First-principles data

## gas-phase reaction AlCl2(Me-amd) → AlCl2 + Me-amd, Me-amd: N,N'-dimethylacetamidinato
PBE0-D3(BJ) results
r_min(Al–N), leaving ligand, reactant: 1.894 Å
max. Al-N bond length, leaving ligand in reactant: 1.897 Å
cumulative Wiberg-Mayer bond order of the leaving ligand to the remaining fragment: 0.98
net Bader charge on the leaving group in the reactant: -0.78 e
electronic dissociation energy with fragments kept at their geometries in the reactant: 545 kJ/mol